DFT results

At the r2SCAN meta-GGA level, amorphous Fe45Co40Zr15 (remark: a learned potential made the glass) shows a density of 7.912 g/cm³, a mean coordination of 12.6, a mean bond length of 2.655 Å and a formation energy of -0.00590 eV/atom.